| Formula | System | Functional | Remark | Isotropic Si-29 hyperfine coupling of the atom with the most spin (charge state -1) [MHz] |
|---|---|---|---|---|
| B on Si's site with added H near the interface of Si3N4 on Si(001) | 0.7 Å into the Si from interface 1 | hybrid DFT (HSE06) | one site in one model; this method missed its lab check | -272.2 |
| near-interface Si vacancy in Al2O3/Si(001) | 4.6 Å into the silicon beneath its Al2O3-covered top (001) surface (interface 1), position bonded to 4 Si | hybrid DFT (HSE06) | one site in one model; this method missed its lab check | -425.8 |